DFT results

When one Ar atom on free-standing graphene with a divacancy whose 4 rim atoms are replaced by O is calculated with transition-state theory on HSE06-D3(BJ) on r2SCAN+rVV10 geometries (remark: not checked against measurements; rough, by a factor of ten or more; no tunnelling), the log₁₀ of the per-pore translocation rate in s⁻¹ from gas at 25 °C and 1 bar is -94.6 and the log₁₀ of the per-pore translocation rate in s⁻¹ from gas at 400 °C and 1 bar is -38.7.
When the gas-phase dissociative electron attachment e⁻ + ZrF3(NH2) → ZrF2(NH2) + F⁻ is calculated with r2SCAN-D4//ωB97X-D3(BJ) (remark: not checked against measurements), the thermodynamic energy threshold E_thr at 0 K is 3.35 eV.
We ran optB88-vdW on rev-vdW-DF2 geometries on an ordered monolayer of the sulfonic acid C12H26O3S (R-SO3H → RSO3* + ½ H2, R = dodecyl) on bare Cu(100) (3.94 molecules per nm², 1 per cell) (remark: this kind of calculation missed its lab check; such changes were mostly too negative; noisy by about 0.05 eV) and found that its work function difference (coated minus uncoated) is -1.88 eV.
We ran transition-state theory on r2SCAN+rVV10 on the reaction BuCHCH2 → C6H11* + H* (by C-H scission, with the H going to the surface's N; BuCHCH2 = 1-hexene) on bare TiN(100) (1.16 nm² cell, gas at 10 Pa) (remark: this method missed its lab check on sticking probabilities; crowded by its periodic images; with estimated vibrations) and found that its log₁₀ of the Arrhenius prefactor for the surface reaction starting from the adsorbed state, in s⁻¹, at 250 °C is 12.7 and its decadic logarithm of the rate coefficient in s⁻¹ for reaction out of the adsorbed state at 250 °C is 3.5.
We ran r2SCAN+rVV10 on a free-standing (111) slab of polar orthorhombic (Pca21) ZrO₂ with 5 cation layers (polar axis [001], replacements of 3 O by 2 N, 1 per side per 46 Å² cell) (remark: not checked against measurements; includes the effect of the field from its faces' net charge; it may have no barrier to the lower form; only metastable) and found that its area-normalized excess energy ΔE/2A (average of both faces, relative to the crystal and free NH₃ and H₂O at 0 K) is 3.420 J m⁻², its ΔE vs. bulk m-phase (P21/c) and free NH₃ and H₂O at 0 K is 1011.5 meV per cation, its energy to replace 3 O of the bare film with 2 N, using NH₃ and producing H₂O (negative if favored) is 5.230 eV and its ΔE above the lowest-energy configuration found for the same film is 4 meV per cation.
We ran B2GP-PLYP-D3(BJ)//ωB97X-D3(BJ) on the SF + O⁻ channel of DEA to gaseous SOF (remark: not checked against measurements) and found that its thermodynamic energy threshold E_thr at 0 K is 3.91 eV.
We ran HSE06 on r2SCAN geometries on an O atom (bonded to 1 In, 1 Ga and 1 Zn; to 2 In, 1 Ga and 1 Zn without the defect; 2.68 Å from the defect) at interstitial H (charge -1; as a hydroxyl; nearest metals In at 2.5 Å, Ga at 2.6 Å, Ga at 2.7 Å, In at 2.8 Å and Ga at 2.9 Å) in amorphous InGaZnO4 (remark: such values missed their lab check; a learned potential made the glass; metals trap two of the electrons, and in HSE06 such forms are almost never as stable as charge +1) and found that its nuclear quadrupole coupling constant C_Q of ¹⁷O is 3.82 MHz.
When a freestanding (001) thin film (t = 2.28 nm) of TaP (tantalum phosphide) (space group I4₁md) (thickness 16 atomic layers, Ta-terminated upper face and a different lower face, T = 300 K, current flow along the less resistive in-plane <100> axis, decomposed by projection onto atom-centered spheres) is calculated with DFT-r2SCAN (remark: magnetic here, unlike the bulk, perhaps spuriously; functionals differ widely on its moments), the fraction of the ballistic conductance carried by layer 1 from the top (Ta) is 29.7 %, the fraction of the ballistic conductance carried by layer 2 from the top (P) is 1.2 %, the fraction of the ballistic conductance carried by layer 3 from the top (Ta) is 13.1 %, the fraction of the ballistic conductance carried by layer 4 from the top (P) is 0.9 %, the fraction of the ballistic conductance carried by layer 5 from the top (Ta) is 8.4 % and the fraction of the ballistic conductance carried by layer 6 from the top (P) is 0.6 %.
We ran optB88-vdW//rev-vdW-DF2 on the reaction Al(EtCp)Cl* → AlCl* + (EtCp)* on Al-terminated RuAl(100) (remark: this method puts whole depositions too far uphill) and found that its ΔE_rxn (species adsorbed separately) is 0.15 eV.
We ran B3LYP-D4/C-PCM on the transition state in the aqueous cleavage of the Sn-O bond of Sn(OH)3-OSn(OH)2CH3 (a cluster model of a tin-oxo resist) by acid hydrolysis with H3O⁺ (3 further explicit waters, etchant at 1 mol/L, hydrolysis; at this point: Sn-O breaks) and found that its r(Sn–O_leaving) is 3.103 angstrom and its imag. freq. (abs. value) is 90 cm^-1.
When scandium-doped wurtzite GaN (12.5% of cation sites) (cell and ions relaxed to zero stress, single Ga₄₂Sc₆N₄₈ SQS cell) is calculated with DFT-r2SCAN (remark: not checked against measurements), the stiffened longitudinal acoustic velocity along c is 7.71 km/s.
When the gas-phase dissociative ionization e⁻ + Et2S → CH3CH2S⁺ (rearranged) + C2H5 + 2 e⁻ (parent molecule: diethyl sulfide) is calculated with B2GP-PLYP-D3(BJ)//ωB97X-D3(BJ) (remark: not checked against measurements), the thermodynamic energy threshold E_thr at 0 K is 10.12 eV.
We ran HSE06-D3(BJ)//r2SCAN+rVV10 on the reaction O-H* + Ru(dmpd)2 → O-Ru(dmpd)* + Hdmpd (Ru(dmpd)2 = bis(2,4-dimethylpentadienyl)ruthenium) at a full inhibitor layer of bis(dimethylamino)dimethylsilane (bound by SiMe2(NMe2)2 + H* → SiC4H12N* + C2H7N; 2.1 per nm²), less one molecule per cell, on amorphous SiO2 with 4.1 OH per nm² (1.45 nm² cell) (remark: not checked against measurements; one patch of a glass that a learned potential made; the reference layer relaxed to a lower form; the slab has a lower form) and found that its ΔETS (vs. separated reactants) is 0.59 eV, its surface reaction barrier starting from the adsorbed state is 1.45 eV, its transition-state energy difference between the inhibited and uninhibited surfaces (inhibited − uninhibited, each at its best site) is 0.41 eV, its reaction energy to the adsorbed products, relative to the separated reactants is -0.30 eV and its ΔE_rxn (separated reactants → separated products) is 0.96 eV.
We ran r2SCAN+rVV10//rev-vdW-DF2 on the formation of Ni(TMEDA)Cl* and AlClI₂* from Ni(TMEDA)Cl₂* and AlI₂* over Al/Ni-terminated NiAl(110) (tmeda: tetramethylethylenediamine) (remark: the same calculation in rev-vdW-DF2 missed its lab check; further bonds break past the saddle) and found that its reaction barrier referenced to the separately adsorbed reactants is 0.08 eV.
We ran rev-vdW-DF2 on the band of the Si-H stretch of SiH bonded to three Si (one mode per cell) at the reacting site after the step NH3(g) → NH2* + H* (at two bonded surface atoms (bare Si and bare Si)) on otherwise hydrogen-terminated Si(110) surface (cell area 1.3 nm²) (remark: the product may have lower forms) and found that its harmonic frequency is 2071 cm^-1.
When a t-HfO₂ (001) slab in vacuum (P42/nmc, 8 cation layers) ((a, b, c) = (3.6, 3.6, 5.2) Å for indexing, 2:1 F-for-O exchange on both faces, 2 O replaced per face per 25 Å² cell) is calculated with r2SCAN on r2SCAN+rVV10 geometries (remark: not checked against measurements), the relative energy of the parent bulk polymorph, referenced to bulk monoclinic P21/c is 147.5 meV per cation.
We ran PBEsol + Landauer transport on the Σ5 (310)[001] symmetric tilt grain boundary in θ-CuAl2 (remark: the same calculation in r2SCAN missed its lab check on pure metals' clean boundaries; may include another fault beside the boundary) and found that its RA product is 0.449 fΩ m², its mean electron reflectance is 30.0 % and its Landauer conductance per unit area is 0.6697 ×10¹⁵ S/m².
When HF₂⁻ attack on an Y(OH)₂(H₂O)-OY(OH)₂(H₂O) cluster representing Y₂O₃ with Y–O bond rupture in aqueous medium (extra explicit waters: 3, etchant: 1 M, path: new group binds to the metal first) is calculated with r2SCAN-D4/SMD//B3LYP-D4 (remark: this method missed its lab check; includes the metal's uptake of water; the metal may hold too few waters; forms with a further bridge, which can be much lower, were left out), the G(reactant complex) − G(separated reactants) at 25 °C is -70.0 kJ/mol, the G_rel of the 1st TS (forming Y–F bond, 25 °C, zero at separated reactants) is -55.0 kJ/mol, the ΔG for forming the first intermediate, with the bond unbroken and a new non-water ligand on the metal, from the separate reactants at 25 °C is -111.3 kJ/mol, the free energy of the second transition state (formation of the Y–F bond) relative to the isolated reactants at 25 °C is -74.7 kJ/mol, the ΔG of the second intermediate vs. separated reactants (bond intact, new ligand other than H2O on the metal, 25 °C) is -132.4 kJ/mol and the G(TS3, Y-O breaking) − ΣG(isolated reactants) at 25 °C is -93.5 kJ/mol.
We ran RPBE//rev-vdW-DF2 on OOH* → O₂* + H* on Rh(111) (remark: not checked against measurements; a bond is so stretched that an adsorbate may be little more than its pieces) and found that its ΔE_rxn (species adsorbed separately) is -0.27 eV.
When Ge at the Si position in β-silicon nitride (space group P6₃/m) (charge -1, spin 1/2, about Cs symmetry, nucleus: Si with 4 N at 1.65 to 1.74 Å, 3.03 Å from the atom with the most spin, mean of 2 alike) is calculated with DD-PBE0 on HSE06 geometries (remark: this charge is never the stable one; the isotropic part lacks core polarization), the isotropic hyperfine interaction with the ²⁹Si nucleus is -40.2 MHz and the ²⁹Si anisotropic hyperfine parameter b (with A∥ = a + 2b) is -4.43 MHz.
When Si₂/RhAl(110) with mixed Al/Rh termination is calculated with optB88-vdW//rev-vdW-DF2 (remark: the same calculation in rev-vdW-DF2 missed its lab check; an adsorbate's atoms are at most weakly bonded to each other), the formation energy (reference species: SiH₄(g), H₂(g)) is -0.57 eV.
When Si–N bond cleavage by aqueous H₂PO₄⁻ in the silicon nitride cluster model Si(NHSiH₃)₂(OH)-NHSiH₃ (microsolvated by 3 extra waters, 1 mol/L etchant, associative route) is calculated with ωB97M-V/SMD//B3LYP-D4 (remark: this method missed its lab check), the electronic energy ΔE of the prereaction complex referenced to the free reactants is -48.1 kJ/mol, the TS1 electronic energy relative to infinitely separated reactants (Si-O bond forming, H transferring) is -10.4 kJ/mol, the electronic energy of INT1 (adduct) relative to the isolated reactants is -49.8 kJ/mol, the electronic energy of the second reaction intermediate (adduct) measured from the reactants at infinite separation is -60.7 kJ/mol, the electronic energy ΔE of the second TS (rupture of the Si–N bond) measured from the separated reactants is -50.4 kJ/mol and the ΔE_elec of the product complex vs. separated reactants is -91.2 kJ/mol.
We ran DFT-r2SCAN on Sn substituting for Ge at the 90° Shockley partial in Ge (germanium) (space group Fd3̄m) (Burgers vector 1/6⟨112⟩, line along ⟨110⟩, glide plane (111), core structure: glide set, with the double-period reconstruction, one defect per 16.1 Å of line) (remark: this method missed its lab check in Si) and found that its Eb to the dislocation (q = 0, Eb > 0 attractive) is 0.36 eV.
We ran HSE06 on r2SCAN geometries on an In atom (neighbours O at 2.09, 2.13, 2.19, 2.29, 2.45 and 2.54 Å; nearest metal Zn at 2.98 Å; 5.24 Å from the defect) at an O vacancy (charge +1; the missing O was bonded to 1 In and 3 Zn; nearest metals In at 2.0 Å, Zn at 2.4 Å, Zn at 2.5 Å, Zn at 2.7 Å and Zn at 3.7 Å) in amorphous In-Ga-Zn oxide (In:Ga:Zn = 5:1:6) (remark: not checked against measurements; a learned potential made the glass; this method's Ga and In couplings were 30 to 70% too small in two measured radicals; the isotropic part lacks core polarization; this form is never the stable one in HSE06) and found that its isotropic part of the ¹¹⁵In hyperfine tensor is 40.5 MHz, its principal value of A(¹¹⁵In) with the smallest magnitude is 38.7 MHz, its principal value of A(¹¹⁵In) with the second-largest magnitude is 38.9 MHz and its largest-magnitude principal value of the ¹¹⁵In hyperfine tensor is 43.9 MHz.
When the short-circuited W(110)/Pca2_1-Hf₀.₅Zr₀.₅O₂(001)/W(110) heterostructure (6 cation planes thick, ordered alloy, bcc W strained to fit the film, abrupt single-domain model, polarization counted from cubic fluorite, at the interface that the polarization points away from) is calculated with r2SCAN+rVV10 (remark: not checked against measurements), the number of contacts per unit area between film O and electrode W atoms is 18.9 per nm², the d_min(O_film–W_electrode) is 2.06 angstrom, the mean contact distance between the film's oxygen and the electrode's tungsten atoms is 2.17 angstrom, the number of contacts per unit area between film Zr and electrode W atoms is 13.9 per nm², the d_min(Zr_film–W_electrode) is 2.95 angstrom and the mean contact distance between the film's zirconium and the electrode's tungsten atoms is 3.42 angstrom.
When Si on Y's site next to a vacancy of O in cubic Y2O3 (space group Ia-3) (in its lowest form at each charge) is calculated with DFT-r2SCAN (remark: not checked against measurements), the relaxation volume ΔV_rel of the +3 charge state, Fermi energy at the valence band edge is -9.3 Å³, the V_rel (q = +3, EF = CBM) is 3.8 Å³, the minimum dE_f/dε over defect orientations for biaxial tensile strain in the (001) plane, q = +3, EF at the VBM is 72 meV/%, the maximum dE_f/dε over defect orientations for biaxial tensile strain in the (001) plane, q = +3, EF at the VBM is 96 meV/%, the strain derivative of the defect formation energy for uniaxial stress along [110] (tensile strain positive), charge state +3, EF at the VBM, minimum over defect orientations is -21 meV/% and the maximum strain derivative of the defect formation energy over orientations, uniaxial tension along [110], charge state +3, Fermi level at the VBM is 99 meV/%.
When Al-site Cu at the (111) superlattice intrinsic stacking fault in Al₃Sc (scandium trialuminide) (space group Pm3̄m) (R = 1/3[1̄1̄2]) is calculated with RPBE on r2SCAN geometries (remark: not checked against measurements), the segregation energy at the site closest to the fault plane (negative = bound) is -0.122 eV.
We ran r2SCAN+rVV10//rev-vdW-DF2 on the formation of MoO₂Br₂* and H* from MoO(OH)Br₂* on the Mo/N-terminated β-Mo₂N(001) slab (remark: this method puts whole depositions too far uphill) and found that its ΔE_rxn (species adsorbed separately) is -0.79 eV.
We ran r2SCAN ΔSCF on an In atom (with a share of the trapped electrons; neighbours O at 2.15, 2.17, 2.18, 2.22 and 2.31 Å; nearest metal Ga at 2.84 Å; 2.53 Å from the defect) at an O vacancy holding one H (charge -1; as H on metal; the missing O was bonded to 1 In and 2 Ga; nearest metals Ga at 1.6 Å, Ga at 2.2 Å, In at 2.5 Å, Ga at 2.7 Å and Ga at 3.5 Å) in amorphous multicomponent oxide with In, Ga and Zn cations in a mole ratio of 2:3:1 (remark: not checked against measurements; a learned potential made the glass; it may ionize in a larger cell; metals trap two of the electrons, and in HSE06 such forms are almost never as stable as charge +1; without the cell's charged background, about 0.2 eV higher per unit of positive charge) and found that its core-electron binding energy shift ΔCEBE of In 3d from the In mean in the defect-free film is -0.12 eV.
When an F atom (bonded to Sn; one of 2 alike) of intact adsorbed SnF4 on α-Al₂O₃ (0001) (hydroxylated, bridging OH: 15.3 nm⁻²) (at a coverage of 0.73/nm²) is calculated with HSE06 ΔSCF on r2SCAN+rVV10 geometries (remark: its lab check passed, but had no case like this; at best metastable, as a reacted form is lower; a bond of the surface opens), the F 1s core-electron binding energy (CEBE) from the adsorbate-free substrate's vacuum level on a scale anchored to one measured line is 688.10 eV.
We ran RPBE//r2SCAN+rVV10 on the reaction Hf(PMe3)* + PMe3(g) → Hf(PMe3)2* at the added Hf atom (originally bonded to 6 F) on HfF₄(100) with a single HfF₄ unit added (1.52 nm² surface cell) (remark: not checked against measurements; a state may be metastable) and found that its reaction energy of ligand uptake is -0.43 eV.
We ran r2SCAN+rVV10 on one NH3 molecule in a-SiBCN containing 8 at.% H (Si₂₈B₂₄N₅₄C₈H₁₀ cell) (TS, one cell's bottleneck, 3 Si/4 B/1 C/6 N ring, center 1.67 Å from nearest pristine-glass atom, min. contact 1.84 Å (H–N)) (remark: the glass is a bond-switching model; for the intact gas, which may also react with the glass; a lower path may be missing) and found that its highest harmonic frequency of the guest (host atoms fixed) is 3620 cm^-1, its guest harm. vib. freq. (2nd highest, glass fixed) is 3530 cm^-1, its harmonic vibrational frequency of the guest's 3rd highest mode with the glass atoms frozen is 3430 cm^-1, its 4th highest harmonic frequency from the guest-only partial Hessian is 1720 cm^-1, its 5th highest harmonic frequency from the guest-only partial Hessian is 1640 cm^-1 and its 6th highest harmonic frequency from the guest-only partial Hessian is 1110 cm^-1.